First-principles data

SCAN gives a neutral O interstitial in Ti8C4N3O (space group No. 166) (pure-element reservoirs, 32-atom supercell) (remark: doubtful: it includes the strain energy of another functional's geometry) an E_f of 1.83 eV. DFT (r2SCAN) predicts that a neutral Se vacancy (next to 2 Cu and 1 Se) in CsCuSe4 (space group No. 19) (pure-element reservoirs, 48-atom supercell) has an E_f of 0.88 eV. hybrid DFT (HSE06) predicts that neutral O in an interstitial position in In4Ga3BP8 (space group No. 3) (pure-element reservoirs, 32-atom supercell) (remark: doubtful: it includes the strain energy of another functional's geometry) has an E_f of -2.10 eV. hybrid DFT (HSE06) gives neutral O in an interstitial position in V (space group No. 223) (pure-element reservoirs, 32-atom supercell) (remark: doubtful: it includes the strain energy of another functional's geometry) an E_f of -4.32 eV. MACE-MPA-0+D3(BJ) (machine-learned potential) gives a neutral Ga vacancy (next to 4 N) in GaAl3N3P (space group No. 8) (pure-element reservoirs, 32-atom supercell) an E_f of 4.44 eV. MACE-MPA-0 (machine-learned potential) predicts that neutral antisite In on the Bi sublattice in Au3InSnBi (space group No. 146) (pure-element reservoirs, 24-atom supercell) has an E_f of -0.30 eV. SevenNet-0 (machine-learned potential) predicts that a neutral Pd vacancy (next to 9 Pd and 3 Rh) in RhPd4 (space group No. 166) (Pd-rich case, periodic cell with 35 atoms) has an E_f of 1.03 eV. AM05 gives a neutral O vacancy (next to 3 La and 1 Zr) in La2ZrO5 (space group No. 63) (pure-element reservoirs, 32-atom supercell) (remark: doubtful: it includes the strain energy of another functional's geometry) an E_f of 6.58 eV. vdW-DF-C09 gives a neutral Hg vacancy (next to 4 Se) in Cd5Hg3Se6Te2 (space group No. 1) (pure-element reservoirs, 32-atom supercell) (remark: doubtful: it includes the strain energy of another functional's geometry) an E_f of 2.15 eV. vdW-DF2 predicts that a neutral S vacancy in Sn2SSe3 (space group No. 31) (pure-element reservoirs, 24-atom supercell) has an E_f of 0.78 eV. hybrid DFT (HSE06) gives neutral N in an interstitial position in CaFe4Al8 (space group No. 12) (pure-element reservoirs, 26-atom supercell) (remark: doubtful: it includes the strain energy of another functional's geometry) an E_f of -0.47 eV. PET-MAD-S 1.6 (machine-learned potential) gives a neutral Nb vacancy in Ta3Nb2VC6 (space group No. 12) (pure-element reservoirs, 36-atom supercell) an E_f of 4.08 eV. r2SCAN+rVV10 gives a neutral Co vacancy in Fe6CoSi (space group No. 123) (pure-element reservoirs, 32-atom supercell) (remark: doubtful: it includes the strain energy of another functional's geometry) an E_f of 2.63 eV. OFR2 predicts that a neutral Al vacancy (4-fold site) in RhZn2Al6 (space group P31m) (27-atom cell, from the pure elements) (remark: doubtful: it includes the strain energy of another functional's geometry) has an E_f of 1.15 eV. PBEsol+D3(BJ) predicts that a neutral Zn interstitial in ZnSiN2 (space group No. 160) (pure-element reservoirs, 28-atom supercell) (remark: doubtful: it includes the strain energy of another functional's geometry) has an E_f of 4.72 eV. DFT (r2SCAN) gives a neutral Ca interstitial in Ca2Pt3InAl4 (space group No. 115) (pure-element reservoirs, 30-atom supercell) an E_f of 2.47 eV.